DFT results

When Pd on Al's site in Al2SbAs (P-4m2) (an ordered alloy) is calculated with DD-RSH-CAM, the dNN(Pd–As) at q = -2 is 2.49 Å and the Pd displacement from the ideal lattice site, charge state -2 is 0.13 Å.